Computed values

Sc5Te2 in C2/m by r2SCAN+rVV10 → mass density 4.85 g/cm3, energy above the convex hull of competing phases 78 meV atom⁻¹, cohesive energy 4.46 eV atom⁻¹, DOS at E_F 0.59 per eV per atom